Al(CH₃CH(CH₂)CH₃)3* on Al-terminated RuAl(100) | optB88-vdW//rev-vdW-DF2 (remark: the same calculation in rev-vdW-DF2 missed its lab check on binding energies) | adsorption free energy in the harmonic approximation at 200 °C and 10 Pa: -0.27 eV | adsorption free energy in the harmonic approximation at 300 °C and 10 Pa: 0.04 eV | adsorption free energy in the harmonic approximation at 400 °C and 10 Pa: 0.35 eV
AlH2(Me-amd) adsorbed on Cu(111), Me-amd: N,N'-dimethylacetamidinate | rev-vdW-DF2 (remark: this method missed its lab check on binding energies; some starts fell apart, so it may be short-lived) | adsorption free energy in the harmonic approximation at 200 °C and 10 Pa: 0.34 eV | adsorption free energy in the harmonic approximation at 300 °C and 10 Pa: 0.65 eV | adsorption free energy in the harmonic approximation at 400 °C and 10 Pa: 0.96 eV
Ta(CH₃O)₅ on N-terminated ε-TaN(101̄1) | r²SCAN+rVV10//rev-vdW-DF2 (remark: the same calculation in rev-vdW-DF2 missed its lab check on binding energies; some starts fell apart, so it may be short-lived) | adsorption free energy in the harmonic approximation at 200 °C and 10 Pa: -3.34 eV | adsorption free energy in the harmonic approximation at 300 °C and 10 Pa: -2.96 eV | adsorption free energy in the harmonic approximation at 400 °C and 10 Pa: -2.59 eV
ring-closed C(CHCH₃)CHCHCHCH adsorbed on the aluminum-terminated (100) face of NiAl | RPBE//rev-vdW-DF2 (remark: the same calculation in rev-vdW-DF2 missed its lab check on binding energies) | adsorption free energy in the harmonic approximation at 200 °C and 10 Pa: -0.52 eV | adsorption free energy in the harmonic approximation at 300 °C and 10 Pa: -0.23 eV | adsorption free energy in the harmonic approximation at 400 °C and 10 Pa: 0.07 eV
AlH₂(CH₃) adsorbed on the ZrAl₃(110) surface, D0₂₃ structure, Al-terminated | optB88-vdW//rev-vdW-DF2 (remark: the same calculation in rev-vdW-DF2 missed its lab check on binding energies) | adsorption free energy in the harmonic approximation at 200 °C and 10 Pa: -0.81 eV | adsorption free energy in the harmonic approximation at 300 °C and 10 Pa: -0.55 eV | adsorption free energy in the harmonic approximation at 400 °C and 10 Pa: -0.28 eV
CH₂NCCH on Al/Cu-terminated η2-CuAl(001) (axis setting b < c < a) | RPBE//rev-vdW-DF2 (remark: the same calculation in rev-vdW-DF2 missed its lab check on binding energies) | adsorption free energy in the harmonic approximation at 200 °C and 10 Pa: -1.13 eV | adsorption free energy in the harmonic approximation at 300 °C and 10 Pa: -0.83 eV | adsorption free energy in the harmonic approximation at 400 °C and 10 Pa: -0.54 eV
O2 adsorbed on Ir(100) | optB88-vdW//rev-vdW-DF2 (remark: the same calculation in rev-vdW-DF2 missed its lab check on binding energies) | adsorption free energy in the harmonic approximation at 200 °C and 10 Pa: -0.79 eV | adsorption free energy in the harmonic approximation at 300 °C and 10 Pa: -0.54 eV | adsorption free energy in the harmonic approximation at 400 °C and 10 Pa: -0.29 eV
HCHO adsorbed on Al-terminated Ni2Al3(10-11) | rev-vdW-DF2 (remark: this method missed its lab check on binding energies) | adsorption free energy in the harmonic approximation at 200 °C and 10 Pa: -1.28 eV | adsorption free energy in the harmonic approximation at 300 °C and 10 Pa: -1.02 eV | adsorption free energy in the harmonic approximation at 400 °C and 10 Pa: -0.76 eV
acetylacetonate complex Co(acac)2 adsorbed at the Al/Co-terminated (110) face of CoAl, acac: acetylacetonate | rev-vdW-DF2 (remark: this method missed its lab check on binding energies; the program warned about an electronic state) | adsorption free energy in the harmonic approximation at 200 °C and 10 Pa: -1.45 eV | adsorption free energy in the harmonic approximation at 300 °C and 10 Pa: -1.06 eV | adsorption free energy in the harmonic approximation at 400 °C and 10 Pa: -0.68 eV
adsorbed Al(C₂H₅)₂Cl on Al/Sc-terminated Al₃Sc(111) | r²SCAN+rVV10//rev-vdW-DF2 (remark: the same calculation in rev-vdW-DF2 missed its lab check on binding energies) | adsorption free energy in the harmonic approximation at 300 °C and 10 Pa: -0.16 eV | adsorption free energy in the harmonic approximation at 400 °C and 10 Pa: 0.11 eV
CH3I adsorbed on Mo/Si-terminated tetragonal MoSi2(110) | rev-vdW-DF2 (remark: this method missed its lab check on binding energies) | adsorption free energy in the harmonic approximation at 200 °C and 10 Pa: 0.09 eV | adsorption free energy in the harmonic approximation at 300 °C and 10 Pa: 0.32 eV | adsorption free energy in the harmonic approximation at 400 °C and 10 Pa: 0.54 eV
Al(C₂H₅)₂I* on Al-terminated Al₃Ta(110) | optB88-vdW//rev-vdW-DF2 (remark: the same calculation in rev-vdW-DF2 missed its lab check on binding energies; some starts fell apart, so it may be short-lived) | adsorption free energy in the harmonic approximation at 300 °C and 10 Pa: -0.07 eV | adsorption free energy in the harmonic approximation at 400 °C and 10 Pa: 0.21 eV